LDA predicts that Ti2Ag (space group I4/mmm) (+1% uniaxial strain along [100]) (remark: without LO-TO splitting) has a highest zone-center phonon frequency of 298 cm-1. PBEsol predicts that Cd₃Se₂Te (space group P3m1, trigonal) (ε_biax = -1.5% in the (0001) plane) (remark: without LO-TO splitting) has a highest zone-center phonon frequency of 194 cm-1.